Calculated properties

At the PBE0-D3(BJ)//ωB97X-D3(BJ) level, the reactant complex of the gas-phase ligand exchange Ta(CH3)2Cl3 + Al(CH3)3 → Ta(CH3)3Cl2 + Al(CH3)2Cl (singlet) (remark: not checked against measurements) shows a relative enthalpy ΔH at 298 K (isolated reactants taken as zero) of -31.2 kJ mol⁻¹. According to PBE0-D3(BJ)//ωB97X-D3(BJ), the reactant complex of the gas-phase abstraction Ti(CH3CH(CH3)O)4 + OH → Ti(CH3CH(CH3)O)3(CH3C(CH3)O) + H2O (doublet) (remark: not checked against measurements) has a relative enthalpy ΔH at 298 K (isolated reactants taken as zero) of -30.0 kJ mol⁻¹. At the PW6B95-D3(BJ)//ωB97X-D3(BJ) level, the complex of Hf(CH₃O)(CH₃)₃ with Al(CH₃O)(CH₃)₂ formed when Hf(CH₃O)₂(CH₃)₂ and Al(CH₃)₃ exchange ligands in the gas phase (singlet) (remark: not checked against measurements) shows a relative enthalpy ΔH at 298 K (isolated reactants taken as zero) of -129.4 kJ mol⁻¹. At the ωB97M-V//ωB97X-D3(BJ) level, the product complex of the gas-phase ligand exchange Cu(iPr-amd) + BCl3 → CuCl + BCl2N(C(CH3)(NCH(CH3)2))(CH(CH3)2) (singlet; iPr-amd: N,N'-diisopropylacetamidinate) (remark: not checked against measurements) shows a relative enthalpy ΔH at 298 K (isolated reactants taken as zero) of -288.7 kJ mol⁻¹. At the PBE0-D3(BJ)//ωB97X-D3(BJ) level, the product complex of the gas-phase protolysis Mo((CH3)3CN)2(N(CH3)2)2 + CH3CH(CH3)OH → Mo(CH3CH(CH3)O)((CH3)3CN)2(N(CH3)2) + HN(CH3)2 (singlet) (remark: not checked against measurements) shows a relative enthalpy ΔH at 298 K (isolated reactants taken as zero) of -63.5 kJ mol⁻¹. According to r²SCAN-D4//ωB97X-D3(BJ), the reactant complex (RC) of the protolysis MoCl₅(g) + CH₃CH₂OH(g) → Mo(CH₃CH₂O)Cl₄(g) + HCl(g) (doublet) (remark: not checked against measurements) has a relative enthalpy ΔH at 298 K (isolated reactants taken as zero) of -71.1 kJ mol⁻¹. At the PW6B95-D3(BJ)//ωB97X-D3(BJ) level, the entrance-channel complex of the gas-phase TiH₃I + SiH₄ → TiH₄ + SiH₃I exchange reaction (singlet) (remark: not checked against measurements) shows a relative enthalpy ΔH at 298 K (isolated reactants taken as zero) of -45.2 kJ mol⁻¹. According to PW6B95-D3(BJ)//ωB97X-D3(BJ), the complex of RhHCl₂ with SiHCl₃ formed when RhCl₃ and SiH₂Cl₂ exchange ligands in the gas phase (singlet) (remark: not checked against measurements; a ground state's spin is unsure) has a relative enthalpy ΔH at 298 K (isolated reactants taken as zero) of -196.7 kJ mol⁻¹. At the PW6B95-D3(BJ)//ωB97X-D3(BJ) level, the entrance-channel complex of the gas-phase WH₂F₄ + AlH₃ → WH₃F₃ + AlH₂F exchange reaction (singlet) (remark: not checked against measurements) shows a relative enthalpy ΔH at 298 K (isolated reactants taken as zero) of -115.9 kJ mol⁻¹. According to r²SCAN-D4//ωB97X-D3(BJ), the reactant complex of the gas-phase abstraction Cu(dmap)2 + OH → Cu(CH3N(CH3)CH2C(CH3)O)(dmap) + H2O (singlet; dmap: 1-dimethylamino-2-propoxide) (remark: not checked against measurements) has a relative enthalpy ΔH at 298 K (isolated reactants taken as zero) of -149.4 kJ mol⁻¹. At the r²SCAN-D4//ωB97X-D3(BJ) level, the reactant complex of the gas-phase protolysis Co(EtCp)2 + HCOOH → Co(EtCp)(HCOO) + EtCpH (doublet; EtCpH: 1-ethylcyclopentadiene) (remark: not checked against measurements) shows a relative enthalpy ΔH at 298 K (isolated reactants taken as zero) of -27.4 kJ mol⁻¹. At the r²SCAN-D4//ωB97X-D3(BJ) level, the reactant complex of the gas-phase abstraction Rh(Me-amd)(CO)2 + CH3 → Rh(CH3NC(CH2)NCH3)(CO)2 + CH4 (doublet; Me-amd: N,N'-dimethylacetamidinate) (remark: not checked against measurements) shows a relative enthalpy ΔH at 298 K (isolated reactants taken as zero) of -6.4 kJ mol⁻¹. According to PBE0-D3(BJ)//ωB97X-D3(BJ), the entrance-channel complex of the gas-phase ReCl₅ + Al(CH₃)₃ → Re(CH₃)Cl₄ + Al(CH₃)₂Cl exchange reaction (triplet) (remark: not checked against measurements; strong spin-orbit coupling is left out) has a relative enthalpy ΔH at 298 K (isolated reactants taken as zero) of -36.2 kJ mol⁻¹. At the PBE0-D3(BJ)//ωB97X-D3(BJ) level, the product complex of the gas-phase ligand exchange Cu(dmap)2 + Al(CH3)2Cl → Cu(dmap)Cl + Al(dmap)(CH3)2 (doublet; dmap: 1-dimethylamino-2-propoxide) (remark: not checked against measurements) shows a relative enthalpy ΔH at 298 K (isolated reactants taken as zero) of -233.8 kJ mol⁻¹. At the r²SCAN-D4//ωB97X-D3(BJ) level, the product complex of the gas-phase abstraction Pt(MeCp)(CH3)3 + O → Pt(MeCp)(CH2)(CH3)2 + OH (triplet) (remark: not checked against measurements) shows a relative enthalpy ΔH at 298 K (isolated reactants taken as zero) of -73.2 kJ mol⁻¹. According to PW6B95-D3(BJ)//ωB97X-D3(BJ), the reactant complex of the gas-phase abstraction W((CH3)3CN)2(N(CH3)2)2 + OH → W(CH3C(CH2)(CH3)N)((CH3)3CN)(N(CH3)2)2 + H2O (doublet) (remark: not checked against measurements) has a relative enthalpy ΔH at 298 K (isolated reactants taken as zero) of -165.1 kJ mol⁻¹. According to ωB97M-V//ωB97X-D3(BJ), the reactant complex (RC) of the protolysis Ta(CH₃O)₂I₃(g) + CH₃OH(g) → Ta(CH₃O)₃I₂(g) + HI(g) (singlet) (remark: not checked against measurements) has a relative enthalpy ΔH at 298 K (isolated reactants taken as zero) of -81.9 kJ mol⁻¹. According to ωB97M-V//ωB97X-D3(BJ), the reactant complex of the gas-phase abstraction Si(CH3)3(N(CH3)2) + Br → Si(CH2)(CH3)2(N(CH3)2) + HBr (doublet) (remark: not checked against measurements) has a relative enthalpy ΔH at 298 K (isolated reactants taken as zero) of -61.7 kJ mol⁻¹. According to PBE0-D3(BJ)//ωB97X-D3(BJ), an intermediate of the gas-phase protolysis Ti(CH3)2Cp2 + HI → Ti(CH3)Cp2I + CH4 (singlet, whose only reacting bonds are the old Ti-C and the new H-C) (remark: not checked against measurements) has a relative enthalpy ΔH at 298 K (isolated reactants taken as zero) of -51.7 kJ mol⁻¹. According to PBE0-D3(BJ)//ωB97X-D3(BJ), the post-reactive complex in the gas-phase reaction of NbH₃Cl₂ with H₂ to give NbH₄Cl and HCl (singlet) (remark: not checked against measurements) has a relative enthalpy ΔH at 298 K (isolated reactants taken as zero) of 145.6 kJ mol⁻¹. At the ωB97M-V//ωB97X-D3(BJ) level, the product complex of the gas-phase ligand exchange IrCl(CO)3 + AlI3 → IrI(CO)3 + AlClI2 (singlet) (remark: not checked against measurements) shows a relative enthalpy ΔH at 298 K (isolated reactants taken as zero) of -127.6 kJ mol⁻¹. At the PBE0-D3(BJ)//ωB97X-D3(BJ) level, the reactant complex of the gas-phase abstraction Sc(Me-amd)Cp2 + H → Sc(CH3NC(CH2)NCH3)Cp2 + H2 (doublet; Me-amd: N,N'-dimethylacetamidinate) (remark: not checked against measurements) shows a relative enthalpy ΔH at 298 K (isolated reactants taken as zero) of -0.1 kJ mol⁻¹. According to PW6B95-D3(BJ)//ωB97X-D3(BJ), the complex of Al(CH₃)Cl₂ with Sn(CH₃)Cl₃ formed when Al(CH₃)₂Cl and SnCl₄ exchange ligands in the gas phase (singlet) (remark: not checked against measurements) has a relative enthalpy ΔH at 298 K (isolated reactants taken as zero) of -152.2 kJ mol⁻¹. According to ωB97M-V//ωB97X-D3(BJ), an intermediate in the gas-phase ligand-exchange reaction Nb(CH₃O)₅ + AlCl₃ → Nb(CH₃O)₄Cl + Al(CH₃O)Cl₂ (singlet, with both the old and the new bonds) (remark: not checked against measurements) has a relative enthalpy ΔH at 298 K (isolated reactants taken as zero) of -211.9 kJ mol⁻¹. At the ωB97M-V//ωB97X-D3(BJ) (ωB97X-V for some structures) level, the product complex of the gas-phase ligand exchange RuF5 + Al(C2H5)3 → Ru(C2H5)F4 + Al(C2H5)2F (quartet) (remark: not checked against measurements) shows a relative enthalpy ΔH at 298 K (isolated reactants taken as zero) of -539.8 kJ mol⁻¹. At the ωB97M-V//ωB97X-D3(BJ) level, an intermediate of the gas-phase ligand exchange NbH3Cp2 + AlH3 → NbH4Cp + AlH2Cp (singlet, with both the old and the new bonds) (remark: not checked against measurements) shows a relative enthalpy ΔH at 298 K (isolated reactants taken as zero) of 8.3 kJ mol⁻¹. According to PBE0-D3(BJ)//ωB97X-D3(BJ), the product complex of the gas-phase ligand exchange SnHCl3 + AlH3 → SnH2Cl2 + AlH2Cl (singlet) (remark: not checked against measurements) has a relative enthalpy ΔH at 298 K (isolated reactants taken as zero) of -147.8 kJ mol⁻¹. At the r²SCAN-D4//ωB97X-D3(BJ) level, an intermediate in the gas-phase ligand-exchange reaction CoCl₂ + SiH₂Cl₂ → CoHCl + SiHCl₃ (quartet, with both the old and the new bonds, off the path) (remark: not checked against measurements) shows a relative enthalpy ΔH at 298 K (isolated reactants taken as zero) of 23.3 kJ mol⁻¹. At the PBE0-D3(BJ)//ωB97X-D3(BJ) level, the reactant complex of the gas-phase oxidative addition Ru(acac)2(CO) + CH3CH2I → Ru(C2H5)(acac)2I(CO) (singlet; acac: acetylacetonate) (remark: not checked against measurements) shows a relative enthalpy ΔH at 298 K (isolated reactants taken as zero) of -71.0 kJ mol⁻¹. According to PBE0-D3(BJ)//ωB97X-D3(BJ), the reactant complex of the gas-phase abstraction Pt(CH3)3Cp + O → Pt(CH2)(CH3)2Cp + OH (triplet) (remark: not checked against measurements) has a relative enthalpy ΔH at 298 K (isolated reactants taken as zero) of -17.2 kJ mol⁻¹. At the PW6B95-D3(BJ)//ωB97X-D3(BJ) level, the gas-phase complex formed between RhCl₃ and (CH₃)₂NNH₂ before protolysis releases HCl and leaves Rh(CH₃N(CH₃)NH)Cl₂ (singlet) (remark: not checked against measurements; a ground state's spin is unsure) shows a relative enthalpy ΔH at 298 K (isolated reactants taken as zero) of -182.8 kJ mol⁻¹. According to r²SCAN-D4//ωB97X-D3(BJ), the precursor complex for the gas-phase SiCl(CH₃)₃ + SiHCl → CH₃Si(CH₃)₂SiHCl₂ insertion (singlet) (remark: not checked against measurements) has a relative enthalpy ΔH at 298 K (isolated reactants taken as zero) of -39.2 kJ mol⁻¹.